First-principles data

With HSE06, we obtain for a defect pair of interstitial O and interstitial O in beta-silicon nitride (space group P63/m, #176) (net magnetization 0 μB (q = 0), 1 μB (q = -1), metastable geometry for q = 0) (remark: such values missed their lab check) an emission width at 0 K (electron capture at charge 0) of 0.60 eV. With HSE06, we obtain for interstitial B in alpha-quartz silica (net magnetization 1 μB (q = +2), 0 μB (q = +1), metastable geometry for q = +2) (remark: one charge is never the lowest (negative U); such values missed their lab check) an emission width at 0 K (electron capture at charge +2) of 0.77 eV. With r2SCAN, we obtain for a defect pair of a F-for-O substitution and interstitial H in ordered Hf0.5Zr0.5O2 (space group Pc, #7) (O site, CN = 1 Hf + 2 Zr, ⟨d⟩ = 2.11 Å, M = 0 μB (q = 0) and 1 μB (q = -1)) (remark: one charge is never the lowest (negative U); the host also self-traps holes; such values missed their lab check) an emission width at 0 K (hole capture at charge -1) of 0.46 eV. With HSE06, we obtain for a defect pair of an O-for-As substitution and a missing Ga atom in zinc blende gallium arsenide (space group F-43m, #216) (total spin moment of 1 μB in the -1 charge state and 0 μB in the -2 charge state) (remark: such values missed their lab check) an emission width at 0 K (electron capture at charge -1) of 0.15 eV and an emission width at 0 K (hole capture at charge -2) of 0.08 eV. With HSE06, we obtain for B on N's site in BN (space group F-43m) (net spin 2 μB at charge 0 and 1 μB at charge -1) (remark: the spin is unsure; such values missed their lab check) an emission width at 0 K (electron capture at charge 0) of 0.73 eV and an emission width at 0 K (hole capture at charge -1) of 0.69 eV. With r2SCAN, we obtain for As on Si's site next to Zn on Si's site in diamond cubic Si (space group Fd-3m) (net spin 1 μB at charge 0 and 0 μB at charge -1) (remark: less sure for a partly filled level; depends on the cell's size; such values missed their lab check) an emission width at 0 K (electron capture at charge 0) of 0.08 eV and an emission width at 0 K (hole capture at charge -1) of 0.06 eV. With DD-r²SCAN, we obtain for a defect pair of a Cl-for-C substitution and interstitial F in 4H-silicon carbide (space group P63mc, #186) (at the h site of C, total magnetic moment 1 μ_B for q = +1 and 0 μ_B for q = 0) (remark: such values missed their lab check) an emission width at 0 K (electron capture at charge +1) of 0.31 eV and an emission width at 0 K (hole capture at charge 0) of 0.47 eV. Calculations on a Hf-for-Mg substitution in magnesium oxide (space group Fm-3m, #225) (total spin moment of 1 μB in the +1 charge state and 2 μB in the 0 charge state) with DD-r²SCAN (remark: such values missed their lab check) yield an emission width at 0 K (hole capture at charge 0) of 0.73 eV. With DD-r²SCAN, we obtain for interstitial Al in w-aluminum nitride (total spin moment of 0 μB in the +1 charge state and 1 μB in the 0 charge state) (remark: such values missed their lab check) an emission width at 0 K (hole capture at charge 0) of 0.51 eV. Calculations on a Mg-for-Hf substitution in hafnia (space group Pca21, #29) (net magnetization 1 μB (q = +1), 0 μB (q = 0), metastable geometry for q = 0) with HISS (remark: the same atoms are lower as another defect; such values missed their lab check) yield an emission width at 0 K (electron capture at charge +1) of 0.59 eV. Calculations on a Hf-for-La substitution in hexagonal lanthana (space group P-3m1, #164) (net magnetization 1 μB (q = 0), 0 μB (q = -1), metastable geometry for q = 0) with r2SCAN (remark: one charge is never the lowest (negative U); the host also self-traps holes; such values missed their lab check) yield an emission width at 0 K (hole capture at charge -1) of 0.42 eV. Calculations on a defect pair of substitutional S and interstitial H in diamond (carbon) (total spin moment of 1 μB in the 0 charge state and 0 μB in the -1 charge state) with HSE06 (remark: such values missed their lab check) yield an emission width at 0 K (hole capture at charge -1) of 0.35 eV. With HISS, we obtain for a Hg-for-Ti substitution in rutile titanium dioxide (total spin moment of 1 μB in the +1 charge state and 0 μB in the 0 charge state) (remark: one charge is never the lowest (negative U); depends on the cell's size; such values missed their lab check) an emission width at 0 K (electron capture at charge +1) of 0.61 eV. Calculations on a P antisite on the Ga site in cubic gallium phosphide (total spin moment of 0 μB in the +2 charge state and 1 μB in the +1 charge state) with HSE06 (remark: such values missed their lab check) yield an emission width at 0 K (electron capture at charge +2) of 0.14 eV and an emission width at 0 K (hole capture at charge +1) of 0.25 eV. With r2SCAN, we obtain for a Sb-for-Si substitution in sinoite (disilicon dinitride oxide) (net magnetization 1 μB (q = -2), 0 μB (q = -3), metastable geometry for q = -3) (remark: one charge is never the lowest (negative U); the same atoms are lower as another defect; such values missed their lab check) an emission width at 0 K (hole capture at charge -3) of 0.56 eV. With HSE06, we obtain for a missing Si atom in zircon-type ZrSiO4 (total spin moment of 1 μB in the -3 charge state and 0 μB in the -4 charge state) (remark: one charge is never the lowest (negative U); such values missed their lab check) an emission width at 0 K (electron capture at charge -3) of 0.64 eV. Calculations on a missing Be atom in alpha-beryllium oxide (total spin moment of 2 μB in the 0 charge state and 1 μB in the -1 charge state) with HSE06 (remark: such values missed their lab check) yield an emission width at 0 K (electron capture at charge 0) of 0.65 eV. Calculations on Ni on In's site in zinc-blende InP (space group F-43m) (net spin 3 μB at charge 0 and 2 μB at charge -1) with r2SCAN (remark: such values missed their lab check) yield an emission width at 0 K (electron capture at charge 0) of 0.12 eV and an emission width at 0 K (hole capture at charge -1) of 0.12 eV. Calculations on a N-for-O substitution in cubic scandia (space group Ia-3, #206) (total spin moment of 1 μB in the 0 charge state and 0 μB in the -1 charge state) with HISS (remark: such values missed their lab check) yield an emission width at 0 K (electron capture at charge 0) of 0.65 eV and an emission width at 0 K (hole capture at charge -1) of 0.64 eV. With HSE06, we obtain for a Pb-for-Al substitution in α-aluminum oxide (total spin moment of 0 μB in the +1 charge state and 1 μB in the 0 charge state) (remark: such values missed their lab check) an emission width at 0 K (electron capture at charge +1) of 0.69 eV and an emission width at 0 K (hole capture at charge 0) of 0.64 eV. With DD-r²SCAN, we obtain for a Cu-for-Ti substitution in tetragonal STO (total spin moment of 0 μB in the +1 charge state and 1 μB in the 0 charge state) (remark: a lower electronic state was found; depends on the cell's size; may include a distortion of the host itself; such values missed their lab check) an emission width at 0 K (electron capture at charge +1) of 0.59 eV. With DD-r²SCAN, we obtain for a Cr-for-Zn substitution in cubic zinc sulphide (total spin moment of 3 μB in the +1 charge state and 4 μB in the 0 charge state) (remark: such values missed their lab check) an emission width at 0 K (electron capture at charge +1) of 0.26 eV and an emission width at 0 K (hole capture at charge 0) of 0.26 eV. Calculations on As on O's site in bixbyite In2O3 (space group Ia-3) (net spin 1 μB at charge +4 and 0 μB at charge +3) with HISS (remark: it has rearranged away from the named sites; one charge is never the lowest (negative U); the host also self-traps holes; such values missed their lab check) yield an emission width at 0 K (hole capture at charge +3) of 0.41 eV. With DD-r²SCAN, we obtain for a defect pair of a Fe-for-Ga substitution and interstitial F in wurtzite gallium nitride (space group P63mc, #186) (total spin moment of 4 μB in the 0 charge state and 5 μB in the -1 charge state) (remark: the same atoms are lower as another defect; such values missed their lab check) an emission width at 0 K (electron capture at charge 0) of 0.50 eV. With HISS, we obtain for Cl on O's site in cubic Y2O3 (space group Ia-3) (net spin 0 μB at charge +1 and 1 μB at charge 0) (remark: the host also self-traps holes; such values missed their lab check) an emission width at 0 K (hole capture at charge 0) of 0.57 eV. With DD-r²SCAN, we obtain for a Pt-for-Zr substitution in m-zirconium dioxide (total spin moment of 1 μB in the +1 charge state and 0 μB in the 0 charge state) (remark: such values missed their lab check) an emission width at 0 K (electron capture at charge +1) of 0.52 eV. With HSE06, we obtain for a defect pair of a Zr-for-Ga substitution and a missing Ga atom in β-gallium(III) oxide (space group C2/m, #12) (occupying the Ga(4 O, mean 1.84 Å) and Ga(6 O, mean 2.00 Å) sites, net magnetization 1 μB in charge state -1 and 0 μB in charge state -2, metastable configuration in charge states -1 and -2) (remark: one charge is never the lowest (negative U); the host also self-traps holes; such values missed their lab check) an emission width at 0 K (hole capture at charge -2) of 0.54 eV. With DD-r²SCAN, we obtain for Mn on Hf's site in HfSiO4 (space group I41/amd) (net spin 4 μB at charge +1 and 3 μB at charge 0) (remark: the spin is unsure; such values missed their lab check) an emission width at 0 K (electron capture at charge +1) of 0.62 eV.